Calculated properties

AuNb₂ [I4/mcm] | DFT (PBEsol) | density of states N(E) averaged over approximately EF ± 0.2 eV 0.909 states/eV per atom
In3Ga4SbAs6 [R3m], +1% biaxial strain in the (0001) plane | r2SCAN meta-GGA | out-of-plane strain normal to (0001) -0.504 %
Au₄Ti [Pnma] | DFT (PBEsol) (remark: without LO-TO splitting) | highest optical phonon frequency at Γ 218 cm⁻¹
In₃Pd₂ [P-3m1] | DFT (PBEsol) | volume 19.6 A^3/atom